{"compound": "PtSi3P2", "space_group": "P1", "method": "DFT (r2SCAN)", "refractive index for light polarized at θ = 76° from z and φ = −155° from x": 3.907, "refractive index for light polarized at θ = 14° from z and φ = 27° from x": 4.091, "refractive index for light polarized at θ = 90° from z and φ = −64° from x": 4.125}
{"compound": "ScInSe3", "space_group": "Cmc21", "method": "DFT (r2SCAN)", "refractive index for light polarized along the a axis": 3.046, "refractive index for polarisation parallel to the b-axis": 2.472, "refractive index for polarisation parallel to the c-axis": 2.994}